[r2SCAN + T-matrix and Boltzmann transport] 4H-SiC (space group P63mc), Cr on C's site, 4H polytype, quasi-cubic (k) C site, neutral, 2 unpaired electrons, Cr relaxed off the site, like an interstitial beside a vacancy, 1e20 defects/cm³, averaged over directions (remark: this method missed its lab check; leaves out scattering by the defect's spin or reorientation): κph at 300 K for a 20 nm phonon-boundary scattering length = 21.1 W/(m K), κph at 300 K for a 100 nm phonon-boundary scattering length = 39.4 W/(m K), κph at 300 K for a 1000 nm phonon-boundary scattering length = 68.9 W/(m K)
[r2SCAN + T-matrix and Boltzmann transport] indium gallium zinc oxide (ZnInGaO4) (space group R3m), B_{In}, ordered model, charge +3, 1 unpaired electron, B relaxed off the site, no free-carrier scattering, 1e20 defects/cm³, averaged over directions (remark: this method missed its lab check on dopants that give free carriers; the defect's scattering is probably a little low; leaves out scattering by the defect's spin or reorientation; the real, disordered material conducts heat much less well): lattice thermal conductivity at 300 K with defect scattering from force-constant changes only = 14.5 W/(m K)